Simulation summary

amorphous InGaZnO4 with 6.9 OH per nm², reaction Ru(PhEt)(Et-chd) → Ru(PhEt)* + Et-chd (Ru(PhEt)(Et-chd) = (1-ethyl-1,4-cyclohexadiene)(ethylbenzene)ruthenium), 1.16 nm² cell | r²SCAN+rVV10 (remark: not checked against measurements; one patch of a glass that a learned potential made; the slab has a lower form) | ΔE$_{r}$ for forming the adsorbed products from the non-interacting reactants: -0.34 eV | reaction energy from the separated reactants to the separated products: 0.50 eV | overall energy change from isolated reactants to isolated products (with annealing of the surface): 0.14 eV | E$_{des}$ of the gaseous product: 0.83 eV
bare ruthenium(0001), bis(2,4-dimethylpentadienyl)ruthenium adsorbed on a full inhibitor layer of (dimethylamino)trimethylsilane (bound by SiMe3(NMe2) → SiC5H14N* + ½ H2; 1.9 per nm²), 1.57 nm² surface unit cell | transition-state theory on r²SCAN+rVV10 (remark: not checked against measurements; with estimated vibrations) | decadic logarithm of the molecular desorption rate constant in s⁻¹ at 150 °C: 11.9
amorphous MoO3 with 4.1 OH per nm² (a model of molybdenum's native oxide), reaction C6H11O* + H2 → C6H12O + H* at a full inhibitor layer of 3-hexyne (bound by hexyne + H* → C6H11*; 2.7 per nm²), 1.46 nm² cell | r²SCAN+rVV10 (remark: this method missed its lab check on layers' densities and losses; one patch of a glass that a learned potential made) | activation barrier relative to the adsorbed state: 2.34 eV | transition-state energy relative to the separated reactants: 2.20 eV | ΔE$_{r}$ for forming the adsorbed products from the non-interacting reactants: 1.07 eV | reaction energy from the separated reactants to the separated products: 1.75 eV | E$_{des}$ of the gaseous product: 0.67 eV
wurtzite CoO(0001) with 5.7 bridging OH per nm² (a model of native cobalt oxide), reaction MoCl5 → MoCl4* + Cl* at a full inhibitor layer of butylphosphonic acid (bound by BuPO3H2 → PC4H10O3* + H*; 2.8 per nm²), less one molecule per cell,, 1.40 nm² surface unit cell | rev-vdW-DF2//r²SCAN+rVV10 (remark: not checked against measurements; a surface atom is drawn up, over an unknown barrier; in the adsorbed product the ligand only bridges to the surface; this method nearly closes the oxide's gap) | ΔE$_{r}$ for forming the adsorbed products from the non-interacting reactants: -2.13 eV
pristine TiC(100), tetrakis(ethylmethylamido)hafnium adsorbed, 1.21 nm² slab cell, gas phase at 10 Pa | transition-state theory on optB88-vdW//r²SCAN+rVV10 (remark: not checked against measurements; crowded by its periodic images) | log10 of the equilibrium fractional coverage of the molecular (non-dissociated) precursor state at 250 °C, ignoring its reactions: 0.0
bare molybdenum(110), reaction C4H10N* → C4H9* + HN* at a full inhibitor layer of butylamine (bound by BuNH2 → C4H10N* + ½ H2; 5.9 per nm²), 1.54 nm² surface unit cell | transition-state theory on r²SCAN+rVV10 (remark: this method missed its lab check on layers' densities and losses; the loss may only thin the layer; the products may lie far above their lowest places; the top and products are at different molecules of the layer; with estimated vibrations) | log10 of the site-normalized net reaction rate in s⁻¹ at 450 °C, with competing channels neglected: 4.6
amorphous HfO$_{2}$ with 6.7 OH/nm², tetrakis(dimethylamido)hafnium adsorbed on a full inhibitor layer of 1,2,4-triazole (bound by triazole + OH* → C2H2N3* + H2O; 4.2 per nm²), less one molecule per cell,, 1.19 nm² surface unit cell | transition-state theory on r²SCAN+rVV10 (remark: not checked against measurements; one patch of a glass that a learned potential made; with estimated vibrations) | decadic logarithm of the molecular desorption rate constant in s⁻¹ at 150 °C: 10.9
bare tungsten(110), reaction [C5H14NSi]* + Si(OH)(OtBu)3 → OH* + [C5H14NSi]Si(OtBu)3* (Si(OH)(OtBu)3 = tris(tert-butoxy)(hydroxy)silane) at a full inhibitor layer of (dimethylamino)trimethylsilane (bound by SiMe3(NMe2) → SiC5H14N* + ½ H2; 2.0 per nm²), less one molecule per cell,, 1.48 nm² surface unit cell | r²SCAN+rVV10 (remark: not checked against measurements; from a constrained structure, not a true saddle) | transition-state energy relative to the separated reactants: 2.34 eV | activation barrier relative to the adsorbed state: 3.76 eV